Simulation summary

Within r2SCAN+rVV10, a shorted capacitor of wurtzite Ga0.67Sc0.33N (0001) between Re(0001) electrodes (8 cation planes thick, ordered alloy with zigzag chains of the rarer cation, hcp Re strained to fit the film, single domain, planes counted from the interface that the polarization points away from) (remark: not checked against measurements; an interface reacted) is found to have an out-of-plane polar off-centering of cations relative to anions in cation plane 7 of 0.58 angstrom and an out-of-plane polar off-centering of cations relative to anions in cation plane 8 of 0.64 angstrom.

a wurtzite AlN(0001) capacitor with Ru(0001) electrodes under short-circuit boundary conditions (8 cation planes thick, hcp Ru strained to fit the film, abrupt single-domain model, with 1/3 N added for each outermost cation at its top interface, polarized toward the top interface, planes counted from the interface that the polarization points away from) was studied in r2SCAN+rVV10 (remark: not checked against measurements), where its out-of-plane polar off-centering of cations relative to anions in cation plane 7 equals 0.59 angstrom and its out-of-plane polar off-centering of cations relative to anions in cation plane 8 equals 0.60 angstrom.

a shorted capacitor of polar (Pca21) Hf0.5Zr0.5O2 (001) between O-ended RuO2(100) electrodes (8 cation planes thick, ordered alloy, rutile RuO2 strained to fit the film, abrupt single-domain model, polarization counted from cubic fluorite, with 1/2 O added for each outermost cation at its top interface, polarized away from the top interface, planes counted from the interface that the polarization points away from) was studied in r2SCAN+rVV10 (remark: not checked against measurements; the film became distorted at an interface), where its out-of-plane polar off-centering of cations relative to anions in cation plane 7 equals 0.17 angstrom.

Within r2SCAN+rVV10, a shorted capacitor of wurtzite Al0.86B0.14N (0001) between Ta(111) electrodes (8 cation planes thick, ordered alloy with zigzag chains of the rarer cation, bcc Ta strained to fit the film, single domain, planes counted from the interface that the polarization points away from) (remark: not checked against measurements; an electrode reconstructed; an interface reacted) is found to have an out-of-plane polar off-centering of cations relative to anions in cation plane 7 of 0.55 angstrom and an out-of-plane polar off-centering of cations relative to anions in cation plane 8 of 0.59 angstrom.